Compound & Symmetry & Case & Theory & Remark & Result \\
\hline
gas-phase dissociative ionization e⁻ + HfPhCl3 → HfPhCl2 + Cl⁺ + 2 e⁻ & - & - & r2SCAN-D4//ωB97X-D3(BJ) & not checked against measurements & thermochemical threshold at 0 K 18.42 eV \\
Ru & P63/mmc & I1 stacking fault on (0001), under 2% tensile biaxial strain in the plane & r²SCAN & not checked against measurements & fault energy per unit area 383 mJ/m² \\
amorphous ternary In-Zn-O oxide, In:Zn = 1:2 by atom count & - & - & r²SCAN & a learned potential made the glass & share of linked metal-oxygen polyhedra that share a corner 81 %; share of linked metal-oxygen polyhedra that share an edge 19 %; share of linked metal-oxygen polyhedra that share a face 0 % \\
SiH$_{3}$(NiPr$_{2}$) adsorbed on hydroxylated rutile SnO$_{2}$(110), with 4.7 terminal OH and 4.7 bridging OH per nm² & - & molecularly adsorbed at 0.78 per nm² & HSE06-D3//r2SCAN+rVV10 & not checked against measurements; depends on the slab's thickness; at best metastable, as a reacted form is lower in r2SCAN+rVV10 & adsorbate binding energy E$_{b}$ (more negative = stronger binding) -0.66 eV \\
bare (100) face of TiN & - & O atom (bonded to C, and to Ti of the surface) of intact adsorbed benzaldehyde, adsorbed at a surface density of 0.86 × 10¹⁴ per cm² & PBEsol ΔSCF on r2SCAN+rVV10 geometries & its lab check passed, but had no case like this & O 1s binding energy (referenced to the Fermi level, calibrated to one measured line) 531.10 eV \\
SiH$_{3}$SiH$_{2}$ on the Si-terminated (111) surface of C54-phase TiSi$_{2}$ & - & - & RPBE//rev-vdW-DF2 & the same calculation in rev-vdW-DF2 missed its lab check & formation energy with SiH$_{4}$(g) and H$_{2}$(g) as reference states 0.12 eV \\
germanium & Fd$\bar{3}$m, #227 & substitutional In on the Ge site at the (111) intrinsic stacking fault, defect charge 0, associated charge carrier included, high-doping limit & PBEsol on rescaled r2SCAN geometries (VASP) & not checked against measurements & segregation energy at the site closest to the fault plane (negative = bound) -0.084 eV \\
a-Al$_{2}$O$_{3}$ (7.2 OH/nm²) & - & reaction O-H* + AlMe2(OiPr) → O-AlMe2* + iPrOH (AlMe2(OiPr) = isopropoxodimethylaluminium) at a full inhibitor layer of acetylacetone (enol) (bound by Hacac + OH* → C5H7O2* + H2O; 3.6 per nm²), less one molecule per cell,, at a gas pressure of 10 Pa, in a 1.11 nm² simulation cell & transition-state theory on r2SCAN+rVV10 & not checked against measurements; from a constrained structure, not a true saddle; one patch of a glass that a learned potential made; the slab has a lower form; with estimated vibrations & log10(net TOF / s⁻¹) at 150 °C, without competing reactions 4.4; log10(net TOF / s⁻¹) at 250 °C, without competing reactions 4.3; log10(net TOF / s⁻¹) at 350 °C, without competing reactions 4.1 \\
the gas-phase reaction ZnH2 + HF → ZnHF + H2 & - & - & r2SCAN-D4//PBE0-D3(BJ) & not checked against measurements; the barrier from the reactants' complex may be much higher & one-step enthalpic barrier at 298 K, measured from the isolated reactants 12.4 kJ/mol \\
Mo(110), with half a layer of O in threefold hollows (2×1) & - & full inhibitor layer of butanethiol (bound by BuSH → C4H9S* + ½ H2), 1.82 nm² cell, 5.0 molecules per nm² & r2SCAN+rVV10 & - & mean d_S-Mo at the adsorbate-surface interface 2.50 Å; mean Bader charge summed over the atoms of a molecule's largest adsorbed fragment -0.38 e; dipole moment change per cell with respect to the uninhibited surface (positive end outward = positive) 1.90 e Å \\
the reaction Cu(cod)* → Cu* + cod* on Cu(111) & - & cod: 1,5-cyclooctadiene & optB88-vdW//rev-vdW-DF2 & the same calculation in rev-vdW-DF2 missed its lab check & barrier height from the adsorbed reactant to the transition state 0.80 eV \\
divanadium hydride & C2/m, #12 & - & rev-vdW-DF2 & - & energy of a I41/amd polymorph relative to this structure 0.001 eV/atom \\
MeSO3H adsorbed on Si0.5Ge0.5(100)-(2×1), with one H on each dimer atom & - & molecularly adsorbed at 0.82 per nm² & HSE06-D3//r2SCAN+rVV10 & not checked against measurements; one random arrangement of the alloy & adsorbate binding energy E$_{b}$ (more negative = stronger binding) -0.53 eV \\
cobalt monoaluminide & Pm$\bar{3}$m, #221 & free-standing (110) slab, 1 nm thick,, number of atomic layers N = 5 & GGA-PBEsol & not checked against measurements & per-atom excess energy E$_{exc}$ vs. bulk (0 K) 0.342 eV/atom; excess energy normalized by the nominal surface area at 0 K 2.43 J m-2 \\
CO adsorbed on a β-Si$_{3}$N$_{4}$(0001) surface terminated with 6.0 OH nm⁻² and 6.0 NH nm⁻² & - & molecularly adsorbed at 0.67 per nm² & HSE06-D3//r2SCAN+rVV10 & not checked against measurements; the surface is metastable, as it has a lower form & adsorbate binding energy E$_{b}$ (more negative = stronger binding) -0.20 eV \\
hafnium zirconate & Cmmm, #65 & titanium interstitial ($\mathrm{Ti_{i}}$) & G0W0 from r2SCAN + r2SCAN relaxation energies & a lower state may be missing; less sure for a partly filled d or f shell; an unsure finite-size correction; the host's gap may be too narrow; not converged with the cell's size; not checked against measurements & (4+/3+) defect level above the top of the valence band 2.98 eV \\